Computed values

We ran DFT-r2SCAN on an As dangling bond (backed by two Ga and one As) near the interface of Al2O3 on As-terminated GaAs(001) (1.6 Å into the GaAs from interface 2, the lower As-terminated (001) face of GaAs against Al2O3, total charge 0, reaction: As• + H2 → As-H + H) (remark: one path at one site in one model; the bonds that change differ from those named; the released atom ends up bonded, not free; only H's modes are counted, with one too many at the saddle; not checked against measurements) and found that its change in forward barrier height due to zero-point energy, for hydrogen is -0.073 eV, its ZPE correction to E_a,fwd with D in place of H is -0.051 eV, its zero-point correction to the reverse barrier with hydrogen is -0.111 eV, its zero-point shift of the backward barrier, ²H is -0.079 eV, its zero-point energy of the products minus that of the reactants, with hydrogen is 0.038 eV and its reaction ZPE change, products minus reactants, with D is 0.027 eV.

When interstitial fluorine in amorphous indium gallium zinc oxide (In:Ga:Zn = 10:1:1) (mean over 3 sites with 3 In around the defect's anion, Fermi level at the conduction band minimum, against ½F2) is calculated with DFT-HSE06 (remark: a learned potential made the glass; not checked against measurements), the energy required to form the defect in charge state -1 is -2.69 eV.

When the reaction CH3CH2C(O)CHCHCHCH* + O* → CH3CHC(O)CHCHCHCH* + OH* on the Rh(111) surface is calculated with RPBE//rev-vdW-DF2 (remark: not checked against measurements), the ΔE_rxn (species adsorbed separately) is 0.21 eV.

We ran optB88-vdW//rev-vdW-DF2 on SiF adsorbed on Ni-terminated δ-Ni2Si(100) (axes b < a < c) (1.05 nm² of surface per periodic cell) (remark: not checked against measurements) and found that its coverage-dependent average formation energy per adsorbate, θ = 1.0 nm⁻², relative to HF, SiH4 and H2 in the gas phase is -1.92 eV, its coverage-dependent average formation energy per adsorbate, θ = 3.8 nm⁻², relative to HF, SiH4 and H2 in the gas phase is -2.02 eV, its coverage-dependent average formation energy per adsorbate, θ = 5.7 nm⁻², relative to HF, SiH4 and H2 in the gas phase is -2.05 eV, its coverage-dependent average formation energy per adsorbate, θ = 7.6 nm⁻², relative to HF, SiH4 and H2 in the gas phase is -2.06 eV, its coverage-dependent average formation energy per adsorbate, θ = 9.6 nm⁻², relative to HF, SiH4 and H2 in the gas phase is -1.92 eV and its coverage-dependent average formation energy per adsorbate, θ = 11.5 nm⁻², relative to HF, SiH4 and H2 in the gas phase is -1.71 eV.

We ran HSE06 + Boltzmann transport with a constant mean free path on tetragonal Ca2Au2Pb (P4/mbm) (crystal structure from r2SCAN) (remark: not checked against measurements) and found that its three-axis average of the transverse orbital MR at a field-mean free path product of 100 T nm is 2.7 %, its three-axis average of the transverse orbital MR at a field-mean free path product of 1000 T nm is 39 %, its orbital Δρ_∥/ρ_0 averaged over three axes at Bℓ = 100 T·nm is 0.83 % and its orbital Δρ_∥/ρ_0 averaged over three axes at Bℓ = 1000 T·nm is 9.0 %.

We ran r2SCAN with HSE06 band edges + a hydrogenic model with r2SCAN's band mass on a La dopant on a Zn site (La_{Zn}) in rhombohedral indium gallium zinc oxide (R3m) (optimal growth conditions for doping, La at -4.94 eV and Zn at -0.21 eV on a chemical-potential scale where the pure elements are 0) (remark: not checked against measurements) and found that its E_form at the VBM (q = 0) is 1.74 eV.

We ran rev-vdW-DF2//r2SCAN+rVV10 on the reaction Ge2H6(g) → GeH3* + GeH3* (dissociative adsorption; the two halves go to facing atoms of two dimer rows) at whichever two nearby dimer atoms give the lowest path (bare Si and bare Si) on clean Si(001)-(2×1) modelled with a four-dimer supercell (cell cross-section 1.18 nm² parallel to the surface) (remark: not checked against measurements; a state with two lone dangling bonds may have a lower, spin-polarized form; its electronic state is in doubt) and found that its reaction energy ΔE, separated reactants → product is -1.83 eV.

When a Hf atom (bonded to 5 O at 2.02 to 2.56 Å and 1 N at 2.29 Å; 2.6 Å into the amorphous HfO2 from the electrode's outer plane) in a stack of TaN(001)/a-HfO2/TaN(001) stack with 4.8 extra O atoms per nm² is calculated with LAK ΔSCF on r2SCAN geometries (remark: atoms' shifts narrowly missed their lab check; one small model of the interface; the stack has a lower, rebuilt form; a final state screened by an electron from the metal, up to 1 eV under the poorly screened one; the oxide's binding energies are probably too high), the Hf 4f core-level shift relative to the free HfF4 molecule (solid BE from E_F, molecular BE from E_vac) is -8.04 eV.

We ran PBEsol (partly with r2SCAN force constants) + T-matrix and Boltzmann transport on Sc on Hf's site in monoclinic HfO2 (P21/c) (charge -1, no free-carrier scattering, 1e20 defects/cm³, averaged over directions) (remark: the same calculation in r2SCAN missed its lab check on dopants that give free carriers; the defect's scattering is probably a little low; the host's anharmonic force constants fit less well than usual) and found that its phonon thermal conductivity k_ph at 300 K for a Casimir length of 20 nm is 5.03 W m-1 K-1, its phonon thermal conductivity k_ph at 300 K for a Casimir length of 100 nm is 7.85 W m-1 K-1 and its phonon thermal conductivity k_ph at 300 K for a Casimir length of 1000 nm is 10.9 W m-1 K-1.

We ran DFT-r2SCAN on an O vacancy in amorphous In-Ga-Zn oxide (In:Ga:Zn = 4:2:3) (168-atom sample no. 1, Fermi level at the conduction band minimum, against ½O2) (remark: a learned potential made the glass; not checked against measurements) and found that its E_form,min + E_mig (long-range), charge +2 is 3.35 eV.

We ran PBE0-D3(BJ) on the gas-phase reaction HfF4(SMe2) → HfF4 + Me2S (remark: not checked against measurements) and found that its ΔH_diss(298 K) of the bond is 71.9 kJ/mol and its molar reaction entropy Δ_rS_m at 298 K and 1 bar is 142 J/(mol K).

We ran r2SCAN+rVV10//rev-vdW-DF2 on the rearrangement of adsorbed Ta(NH3)I3 to adsorbed Ta(NH2)(HI)I2 on the N-terminated (10-11) surface of ε-TaN (remark: this method puts whole depositions too far uphill) and found that its ΔE_rxn (species adsorbed separately) is 1.57 eV.

When the reaction AsH3(g) → AsH2* + H* (dissociative adsorption) at the two atoms of one dimer (bare Si and bare Si) on clean Si(001)-2×1, with one As atom just under the site (2.36 nm² cell) is calculated with transition-state theory on r2SCAN+rVV10 (remark: this method missed its lab check on barriers), the log10 of the surface reaction rate constant in s⁻¹, starting from the adsorbed state, at 800 °C is 10.0 and the log10 of the surface reaction rate constant in s⁻¹, starting from the adsorbed state, at 1000 °C is 10.5.

When gaseous Zr(OMe)4(CO)⁺ (doublet, cation of: carbonyltetramethoxozirconium) is calculated with ωB97X-D3(BJ), the maximum Hirshfeld spin population on a single methoxide ligand is 0.96 and the Hirshfeld fragment spin population ρ_spin of the carbonyl ligand is 0.00.

We ran RPBE on Sc impurity at the (11-21) symmetric tilt boundary with [1-100] tilt axis in hexagonal close-packed Ru (Γ = 1/0.84 atoms/nm²) (remark: the same calculation in r2SCAN missed its lab check) and found that its segregation energy at the preferred site with respect to the substitutional position in bulk Ru (negative = exothermic) is -0.54 eV.

When a Ga atom (neighbours O at 1.81, 1.83 and 1.84 Å; H at 1.68 Å; nearest metal Ga at 2.86 Å; 1.68 Å from the defect) at an O vacancy holding two H (charge +2; as one H on metal and a hydroxyl; the missing O was bonded to 2 Ga and 1 Zn; nearest metals Ga at 1.9 Å, Ga at 2.0 Å, Zn at 2.9 Å, Ga at 3.3 Å and Ga at 3.3 Å) in non-crystalline In–Ga–Zn oxide with [In]:[Ga]:[Zn] = 1:3:2 is calculated with DFT-r2SCAN (remark: such values missed their lab check; a learned potential made the glass), the ⁷¹Ga quadrupole coupling C_Q (eQV_zz/h) is 13.8 MHz and the η (EFG) is 0.80.

We ran r2SCAN + a Boltzmann size-effect model on hexagonal Al5W (P6_322) ((11-20) single crystal, transport along [1-100], fully diffuse surface scattering (p = 0)) (remark: not checked against measurements; its bulk resistivity comes from a calculation that missed its lab check) and found that its electrical resistivity as a 5 nm thin film at 295 K is 32.0 μΩ·cm, its electrical resistivity as a 10 nm thin film at 295 K is 21.8 μΩ·cm and its electrical resistivity as a 20 nm thin film at 295 K is 15.9 μΩ·cm.

When monoclinic (P21/c) Hf0.5Zr0.5O2 with V on 12.5% of the cation sites and compensating vacancies on 3.12% of the cation sites (stress-free, one quasi-random Zr14Hf13V4O64 cell) is calculated with HSE06 on r2SCAN+rVV10 geometries (remark: not checked against measurements), the calculated energy gap (counting any defect levels) is 3.55 eV.

We ran HSE06 on r2SCAN geometries on an O atom (bonded to 2 In and 1 Ga at 1.90 to 2.14 Å) in non-crystalline In–Ga–Zn oxide with [In]:[Ga]:[Zn] = 2:2:1 (no defects, quench #8) (remark: such values missed their lab check; a learned potential made the glass) and found that its C_Q (e²qQ/h) of ¹⁷O is 6.43 MHz.

When an O atom (neighbours Ga at 1.84 Å (which has 4 O), Zn at 1.91 Å (4 O), Zn at 1.99 Å (5 O); 2.96 Å from the defect) at an O vacancy holding one H (charge 0; as H on metal; the missing O was bonded to 3 Ga; nearest metals Ga at 1.5 Å, Ga at 2.0 Å, Ga at 2.7 Å, Zn at 2.8 Å and Zn at 3.4 Å) in amorphous ternary oxide containing gallium and zinc in a mole ratio of 2 to 1 is calculated with LAK on r2SCAN geometries (remark: not checked against measurements; a learned potential made the glass; this form is never the stable one in HSE06), the isotropic hyperfine interaction constant of the ¹⁷O nucleus is -64.9 MHz, the principal value of A(¹⁷O) with the smallest magnitude is -50.0 MHz, the intermediate-magnitude principal component of the oxygen-17 hyperfine interaction is -50.4 MHz and the ¹⁷O hyperfine tensor eigenvalue of greatest magnitude is -94.5 MHz.

When a surface N atom (bonded to 2 H and Si, and to Zr of the adsorbate; donating 2 H bonds to N; 0.8 Å below the adsorbate-free surface's top heavy atom) beside intact adsorbed ZrCp(NMe2)3 on amorphous Si3N4 slab terminated by NH2 (4.3 nm⁻²) and NH (4.3 nm⁻²) (adsorption density 0.86 nm⁻²) is calculated with r2SCAN ΔSCF on r2SCAN+rVV10 geometries (remark: its lab check passed, but had no case like this; one small patch, and a learned potential made the glass; the surface is metastable, as it has a lower form; partly dissociated, with a bond stretched by over 18%; a bond of the surface opens), the N 1s core-electron binding energy (CEBE) from the adsorbate-free substrate's vacuum level on a scale anchored to one measured line is 402.68 eV, the E_B(N 1s) − E_B(substrate N 1s) is 1.66 eV, the initial-state term of ΔE_B(N 1s) relative to the substrate line is 1.35 eV and the N 1s XPS shift due to final-state effects, measured from the substrate's own peak is 0.31 eV.

We ran DFT-HSE06 on an O vacancy with added 2 H near the interface of SiO2 on the polar faces of 4H-SiC (in a-SiO2 0.9 Å from interface 1, the Si-face 4H-SiC(0001)/a-SiO2 interface) (remark: one site in one model; not checked against measurements) and found that its binding energy (positive if bound) relative to 2 separate atoms of interstitial H 4.1 Å into the amorphous SiO2 (Fermi level at mid-gap of 4H-SiC) is 2.22 eV and its binding energy (positive if bound) relative to 2 separate atoms of interstitial H 4.1 Å into the amorphous SiO2 (Fermi level at the CBM of 4H-SiC) is 2.34 eV.

We ran DFT-HSE06 on an N dangling bond (backed by two Si and one Al) with Se in place of the N near the interface of Si3N4 on the polar faces of Al0.25Ga0.75N (1.1 Å into the amorphous Si3N4 from interface 1, the metal face, (0001), of Al0.25Ga0.75N against Si3N4) (remark: one site in one model) and found that its net spin moment of the cell at charge 0 is 0.00 μB, its d(Se–Si), shortest bond of the Se atom, q = 0 is 2.267 Å and its Q(Se) from IAO analysis, charge state 0 is -0.14 e.

When lutetium and niobium co-doped HfO2, monoclinic P21/c polymorph, 6.25% and 6.25% of cation sites respectively (0 GPa, Hf28Lu2Nb2O64 quasirandom supercell, single configuration) is calculated with DFT-r2SCAN (remark: not checked against measurements), the energy relative to the polar orthorhombic Pca2_1 phase is -56.2 meV per formula unit.